Computed values

According to r2SCAN meta-GGA, Zr₃P in Pnma has a real part of the dielectric constant at a wavelength of 633 nm of 1.6 and an optical dielectric constant (imaginary part, 633 nm) of 24.

At the r2SCAN meta-GGA level, CaAg7Al5 in Imm2 shows a real part of the dielectric constant at a wavelength of 633 nm of -12 and an optical dielectric constant (imaginary part, 633 nm) of 23.